{"compound": "tetragonal rutile vanadium dioxide (101)", "system": "7.2 Å thick layer", "method": "HSE03", "magnetization M [μB/atom]": 0.33}
{"compound": "Zr2MoSi2", "space_group": "P4/mbm", "method": "PET-MAD-S 1.6 (machine-learned potential)", "elastic modulus C44 [GPa]": 111.7, "highest Gamma-point phonon wavenumber of the calculated cell [cm^-1]": 427.1, "Poisson's ratio (Voigt–Reuss–Hill average)": 0.206, "speed of sound (longitudinal, polycrystalline) [km s⁻¹]": 6.904, "transverse elastic wave velocity in the polycrystal [km s⁻¹]": 4.201, "Debye temperature from elastic constants [K]": 536.9}
{"compound": "B4PAs2Sb", "space_group": "Cm", "method": "PBEsol+D3(BJ)", "remark": "doubtful: it includes the strain energy of another functional's geometry", "E_form [eV/atom]": 0.02}
{"compound": "CaP2", "space_group": "P21/m", "method": "optB88-vdW", "V/N [Å^3/atom]": 20.6}
{"compound": "MgCsP", "space_group": "P4/nmm", "method": "TASK", "conduction-band effective mass [mₑ]": 0.44}
{"compound": "Hf2GaN", "space_group": "R-3m", "system": "Ta substituting for Hf, 1 in 14", "method": "HSE06", "DOS within ~0.4 eV of EF [states/eV per atom]": 0.289}
{"compound": "PdLaGeP (100)", "space_group": "P4/nmm", "system": "6.2 Å thick layer", "method": "HSE06", "remark": "doubtful: it includes the strain energy of another functional's geometry", "surface energy γ [J/m2]": 1.21}
{"compound": "La2Ni3P4", "space_group": "P-4m2", "system": "Co substituting for Ni (site 3 of 3), 1 in 12", "method": "AM05", "DOS within ~0.4 eV of EF [states/eV per atom]": 0.460}